Simulation summary

We ran r2SCAN on an Ag_{Nb} center in B-niobium(V) oxide (space group C2/c) (remark: this charge state isn't settled) and found that its silver Bader net charge at a total defect charge of -1 is 1.53 e and its silver Bader net charge at a total defect charge of -2 is 1.40 e.
We ran r²SCAN+rVV10 on an Ag_{Sb} center in orthorhombic antimony triselenide (substitutional on Wyckoff letter c (multiplicity 4), selenium coordination number 6, mean neighbour distance 2.95 Å) and found that its silver Bader net charge at a total defect charge of +1 is 0.44 e, its silver Bader net charge at a total defect charge of 0 is 0.37 e, its silver Bader net charge at a total defect charge of -1 is 0.39 e and its silver Bader net charge at a total defect charge of -2 is 0.33 e.